Computed values

At the r2SCAN level, a disordered solid solution of Gd2Sn1.5Ru0.5O7 in Fd-3m shows a formation energy of -2.69 eV/atom.
According to r2SCAN, a (100)-oriented surface of Y3Ir2Ge3 in Cmcm (outermost layer Y3Ir2Ge3, subsurface Y3Ir2Ge3) has an outer atoms move out from slab middle (Ir) of -0.05 Å.